DFT results

With PBEsol, we obtain for C substituting for Ge (next to 4 Si) in SnSi2Ge3 [I-4m2] (3.7% C) a lattice parameter along the a axis of 4.013 Å, a unit cell dimension c of 17.16 Å, a mean dopant–neighbour distance over the 4 closest atoms of 2.045 Å and a volume change per atom of -2.334 %. With SCAN, we obtain for Lu2GeSiO7 [Cm] (remark: doubtful: it includes the strain energy of another functional's geometry) an E_f of -3.3 eV atom⁻¹. With PBE+D3, we obtain for the (110) surface of thortveitite-type In2Si2O7 (15.7 Å thick layer) a theoretical direct gap E_g,dir of 2.167 eV. Calculations on CaPbZrTiO6 [Pm] with LDA+U (remark: doubtful) yield a harmonic average of the effective mass of holes over crystal directions of 3.797 m₀. With PBEsol, we obtain for BaPbTi2O6 [I4mm] a theoretical electronic band gap of 2.1 eV. Calculations on As_Sb (q = 0) (site 1 of 2) in ordered GaAs0.25Sb0.75 [Amm2] (pure-element reservoirs, 32-atom supercell) with PBE+D3(BJ) (remark: doubtful: it includes the strain energy of another functional's geometry) yield an E_form of -0.2 eV. With PBEsol, we obtain for a (111) slab of La2MnGa6 (roughly 10 angstroms thick, using the ordered phase's crystallographic axes, outermost gallium atoms replaced by germanium) a DOS within ~0.2 eV of E_F of 0.350 states/eV per atom, a spin polarisation in the vicinity of the Fermi level of 3.47 % and a largest local magnetic moment (spin contribution) of 2.910 μB. With r2SCAN+SOC, we obtain for a neutral Ti vacancy in TiMo2Si6 [C222] (36-atom cell) a DOS within ~0.4 eV of E_F of 0.272 states/eV per atom.